Simulation summary

PBEsol run on YbVO3 (Pnma), (001) surface, 7.8 Å film finished: electronic density of states near the Fermi level (within about 0.2 eV) = 1.010 states/eV per atom, spin polarisation of the electronic states near the Fermi level = 92.43 %, maximum local spin moment = 1.110 μ_B
HISS run on Ti2PdCu2Zn2 (R-3m) finished: electronic density of states near the Fermi level (within about 0.2 eV) = 0.287 states/eV per atom, spin polarisation of the electronic states near the Fermi level = -11.08 %, maximum local spin moment = 0.553 μ_B